compound & case & theory & remark & log10 of the reverse-reaction rate per second with zero-point vibrational energy correction, 125 °C & log10 of the reverse-reaction rate per second with zero-point vibrational energy correction, 400 °C \\
\hline
O vacancy near the interface of SiO$_{2}$ on relaxed Si$_{0.5}$Ge$_{0.5}$(001) & 0.1 Å into the Si0.5Ge0.5 from interface 1, total charge 0, reaction: Si-Si + H2 → Si-H + H-Si & r²SCAN + transition-state theory with a kT/h prefactor & one path at one site in one model; not checked against measurements & -7.4 & 1.1 \\